| crystal | system | method | remark | result |
|---|---|---|---|---|
| Si(100)-(2×1), with one OH and one H on each dimer, and every OH on the same side of the row | B atom (in BCl2; bonded to 2 Cl, and to O of the surface) of reacted BCl3 (split into BCl2HO (with OH from the slab, with no bond to the surface) and Cl (on Si)), coverage 0.85 per nm² | PBEsol ΔSCF on r2SCAN+rVV10 geometries | its lab check passed, but had no case like this; other products may be lower | B 1s XPS binding energy referred to the vacuum level of the surface before adsorption and calibrated to a single measured peak 197.46 eV |
| W(110) (clean surface) | B atom (bonded to 3 Cl, and to 3 W of the surface) of intact adsorbed BCl3, coverage 0.88 × 10¹⁴ cm⁻² | r2SCAN ΔSCF on r2SCAN+rVV10 geometries | its lab check passed, but had no case like this; at best metastable, as a reacted form is lower | B 1s XPS peak position on a Fermi-referenced binding-energy scale calibrated with one measured line 191.78 eV |
| CoSi2(111) without adsorbates, its outer trilayer consisting of one Co plane between two Si planes | B atom (in B2H5; bonded to 3 H and B, and to Si and Co of the surface) of reacted B2H6 (split into B2H5 (on Co and Si) and H (on Co)), coverage 0.91 × 10¹⁴ cm⁻² | r2SCAN ΔSCF on r2SCAN+rVV10 geometries | its lab check passed, but had no case like this; other products may be lower | B 1s XPS peak position on a Fermi-referenced binding-energy scale calibrated with one measured line 189.65 eV |
| p(2×1)-O/Mo(110) (0.5 ML, threefold hollow) | B atom (in BH2; bonded to 2 H, and to O of the surface) of reacted B2H6 (split into B2H5 (on Mo and O) and H (on Mo)), coverage 0.89 × 10¹⁴ cm⁻² | PBEsol ΔSCF on r2SCAN+rVV10 geometries | its lab check passed, but had no case like this; other products may be lower | B 1s XPS peak position on a Fermi-referenced binding-energy scale calibrated with one measured line 189.90 eV |
| clean (001)-oriented monoclinic HfO2 surface | B atom (in BCl2; bonded to 2 Cl, and to 2 O of the surface) of reacted BCl3 (split into BCl2 (on Hf and O) and Cl (on Hf)), coverage 0.95 × 10¹⁴ cm⁻² | PBEsol ΔSCF on r2SCAN+rVV10 geometries | its lab check passed, but had no case like this; the surface is metastable, as it has a lower form; other products may be lower | B 1s XPS binding energy referred to the vacuum level of the surface before adsorption and calibrated to a single measured peak 198.40 eV |
| low-cristobalite SiO2 (101) facet carrying trimethylsilyloxy groups at 2.4/nm² and OH at 2.4/nm² | B atom (in BCl2; bonded to 2 Cl, and to C of the surface) of reacted BCl3 (split into CH3BCl2 (with CH3 from the slab, with no bond to the surface) and Cl (on Si)), coverage 0.61 × 10¹⁴ cm⁻² | HSE06 ΔSCF on r2SCAN+rVV10 geometries | its lab check passed, but had no case like this; one of several forms of this termination; other products may be lower; less sure, as electrons probably drifted into a level that the hole pulls down | B 1s XPS binding energy referred to the vacuum level of the surface before adsorption and calibrated to a single measured peak 197.33 eV |
| bare Ru(0001) | B atom (in BCl2; bonded to 2 Cl, and to 3 Ru of the surface) of the adsorbed product of the step BCl3 → BCl2* + Cl*, coverage 0.99 per nm² | RPBE ΔSCF on r2SCAN+rVV10 geometries | its lab check passed, but had no case like this; the product may have lower forms | B 1s XPS peak position on a Fermi-referenced binding-energy scale calibrated with one measured line 190.41 eV |
| h-BN on monolayer WSe2 | mean line of the regular B atoms inside the h-BN in a stack | HSE06 ΔSCF on HSE06+D3(BJ) geometries | one small model of the interface | core-level B 1s binding energy (from the valence band maximum of monolayer WSe2, calibrated to one measured line) 189.78 eV |
| hydroxylated (0001) surface of α-Al2O3 with a bridging OH density of 15.3 nm⁻² | B atom (in BCl; bonded to Cl, and to 2 O of the surface) of the adsorbed product of the step O-H* + O-BCl2* → (O)2BCl* + HCl (earlier: BCl3 binds at O-H and loses Cl as HCl), coverage 0.73 × 10¹⁴ cm⁻² | HSE06 ΔSCF on r2SCAN+rVV10 geometries | its lab check passed, but had no case like this; the product may have lower forms | B 1s XPS binding energy referred to the vacuum level of the surface before adsorption and calibrated to a single measured peak 196.66 eV |
| bare Ge(100), with buckled dimers (p(2×2)) | B atom (in BCl2; bonded to 2 Cl, and to Ge of the surface) of reacted BCl3 (split into BCl2 (on Ge) and Cl (on Ge)), coverage 0.78 per nm² | r2SCAN ΔSCF on r2SCAN+rVV10 geometries | its lab check passed, but had no case like this; other products may be lower; less sure, as electrons probably drifted into a level that the hole pulls down | B 1s XPS binding energy referred to the vacuum level of the surface before adsorption and calibrated to a single measured peak 195.91 eV |
| bare RuAl(110) | B atom (bonded to 3 F, and to 2 Ru of the surface) of intact adsorbed BF3, coverage 1.00 per nm² | PBEsol ΔSCF on r2SCAN+rVV10 geometries | its lab check passed, but had no case like this | B 1s XPS peak position on a Fermi-referenced binding-energy scale calibrated with one measured line 192.88 eV |
| pristine NiAl(110) | B atom (bonded to 3 H, and to 2 Ni and Al of the surface) of intact adsorbed BH3, coverage 1.08 × 10¹⁴ cm⁻² | r2SCAN ΔSCF on r2SCAN+rVV10 geometries | its lab check passed, but had no case like this | B 1s XPS peak position on a Fermi-referenced binding-energy scale calibrated with one measured line 188.02 eV |
| Ir(111), with a quarter layer of O in fcc hollows (2×2) | B atom (in B2H4; bonded to 4 H and B) of reacted B2H6 (split into B2H4 (on Ir and O) and 2 × H (on Ir)), coverage 0.98 per nm² | PBEsol ΔSCF on r2SCAN+rVV10 geometries | its lab check passed, but had no case like this; other products may be lower | B 1s XPS peak position on a Fermi-referenced binding-energy scale calibrated with one measured line 188.25 eV |
| bare NiSi(010), in the setting Pnma, whose b is the shortest axis | B atom (in BF2; bonded to 2 F, and to Si of the surface) of reacted BF3 (split into BF2 (on Si) and F (on Si)), coverage 0.89 per nm² | RPBE ΔSCF on r2SCAN+rVV10 geometries | its lab check passed, but had no case like this; the thin slab distorts; the surface is metastable, as it has a lower form; other products may be lower | B 1s XPS peak position on a Fermi-referenced binding-energy scale calibrated with one measured line 191.82 eV |
| pristine β-Si3N4(0001) | B atom (bonded to 3 Cl, and to N of the surface) of intact adsorbed BCl3, coverage 0.67 × 10¹⁴ cm⁻² | HSE06 ΔSCF on r2SCAN+rVV10 geometries | its lab check passed, but had no case like this; the surface is metastable, as it has a lower form; at best metastable, as a reacted form is lower; less sure, as electrons probably drifted into a level that the hole pulls down | B 1s XPS binding energy referred to the vacuum level of the surface before adsorption and calibrated to a single measured peak 199.61 eV |
| bare C54-TiSi2(001) | B atom (bonded to 4 H and B) of intact adsorbed B2H6, coverage 0.64 per nm² | r2SCAN ΔSCF on r2SCAN+rVV10 geometries | its lab check passed, but had no case like this; the thin slab distorts; the surface is metastable, as it has a lower form; at best metastable, as a reacted form is lower; a charge-transfer final state, so the main line may lie higher | B 1s XPS peak position on a Fermi-referenced binding-energy scale calibrated with one measured line 189.53 eV |
| clean (-111)-oriented monoclinic ZrO2 surface | B atom (in B2H6; bonded to 3 H, and to O of the surface) of reacted B2H6 (rearranged), coverage 0.75 × 10¹⁴ cm⁻² | PBEsol ΔSCF on r2SCAN+rVV10 geometries | its lab check passed, but had no case like this; other products may be lower | B 1s XPS binding energy referred to the vacuum level of the surface before adsorption and calibrated to a single measured peak 195.58 eV |
| pristine AlN(10-10) | B atom (in BCl2; bonded to 2 Cl, and to N of the surface) of reacted BCl3 (split into BCl2 (on Al and N) and Cl (on Al)), coverage 1.08 × 10¹⁴ cm⁻² | PBEsol ΔSCF on r2SCAN+rVV10 geometries | its lab check passed, but had no case like this; other products may be lower; less sure, as electrons probably drifted into a level that the hole pulls down | B 1s XPS binding energy referred to the vacuum level of the surface before adsorption and calibrated to a single measured peak 197.99 eV |
| pristine TiN(100) | B atom (bonded to 3 Cl, and to N of the surface) of intact adsorbed BCl3, coverage 0.86 × 10¹⁴ cm⁻² | PBEsol ΔSCF on r2SCAN+rVV10 geometries | its lab check passed, but had no case like this | B 1s XPS peak position on a Fermi-referenced binding-energy scale calibrated with one measured line 192.91 eV |